Simulation summary

Zn5Ag5Na2 (#47)
functional: DFT-r2SCAN
formation energy: -0.1 eV per atom

Zn16Hg7Mg8GeS32 (#111)
functional: r2SCANh
formation energy: -1.0 eV per atom

ZnTbCsSe3 (#63)
functional: DFT-HSE06
formation energy: -1.6 eV per atom

Zn8AsP7Se8S16 (#8)
functional: r2SCAN+D4
formation energy: -0.5 eV per atom

SnInTe2 (#166)
functional: r2SCAN+rVV10
formation energy: -0.3 eV per atom

IrNi4 (#87)
functional: DFT-r2SCAN
formation energy: 0.0 eV per atom

Al8Cd16Ag7NaS32 (#121)
functional: r2SCANh
formation energy: -0.9 eV per atom

forsterite (magnesium orthosilicate)
functional: DFT-r2SCAN
formation energy: -3.1 eV per atom
measured: formation enthalpy = -2174.4 kJ/mol (forsterite, 298 K, assessed for consistency with phase equilibria)